Calculated properties

Compound, Space group, Case, Method, Calculated E_gap [eV], experiment
BaSrTi₂O₆ (BST50), No. 123, under biaxial strain of -1% in the (110) plane, GLLB-SC, 3.8, "Ba0.5Sr0.5TiO3 (alloy, Pm-3m): optical gap = 3.2 eV (film, spin-coated at 8000 rpm on Si, annealed at 850 C, Tauc plot from reflectance)"
ordered WS₁.₅Se₀.₅, No. 156, "+2.4% biaxial strain parallel to (0001), zero out-of-plane strain", PBE0@PBE, 1.7, -
Li₂BiNbO₆, No. 148, -, GW (G0W0 from PBE), 2.2, -
ordered KCl₀.₈I₀.₂, No. 166, -, hybrid DFT (HSE06), 4.7, -
In₈Te₂Se₅S, -, "2D sheet, in-plane uniaxial ε = +3%, ⊥ shortest lattice translation, other dimensions kept constant", HSE06@PBE, 2.0, -
HfTiNi₂Sn₂, No. 31, -, WC, 0.4, -
ScGa₂Al₂N₅, No. 160, -, DFT-PBE, 2.4, -
Hf2Zr5N7, C2/m, -, DFT (LDA), 0.0, -
NdOBr (neodymium oxybromide), No. 67, +0.75% axial strain in the [100] direction, PBE0, 5.3, -
Ge3Si3N8, R-3m, -2.4% uniaxial strain along [0001], DFT-PBEsol, 2.5, -
LiAgGa₂O₄, No. 156, +2.4% axial strain in the [0001] direction, DFT (r2SCAN), 0.0, -
Na₂YSe₂F, No. 65, -, HSE06@PBE, 2.1, -
InGa3O6, Cm, -, DFT-PBEsol, 1.6, (In0.25Ga0.75)2O3 (alloy): band gap = 4.55 eV (PLD film)
CaCdBr4, P2/m, +3% uniaxial strain along [001], LDA (VWN), 2.7, -
CaMg₂Sb₂, No. 164, under biaxial strain of +0.75% in the (0001) plane, DFT (LDA), 0.6, -
B₂S₂Te, No. 109, P = 1.5 GPa, HSE06@PBE, 2.7, -